## SiO$_{2}$(101) (α-cristobalite, 4.9 single silanols/nm²), band of the bend of OH bonded to Hf and Si (mixed with the Si-O stretch of O bonded to Hf and Si; one mode per cell) at the reacting site before the step O-HfCl(OH)2* + H2O → O-Hf(OH)3* + HCl (earlier: HfCl4 binds at O-H and loses Cl as HCl, then H2O replaces the grafted group's Cl with OH, releasing HCl (twice)), supercell cross-section 1.6 nm²
rev-vdW-DF2 results
remark: not checked against measurements
infrared intensity (per cell, field normal to the surface): 10 km/mol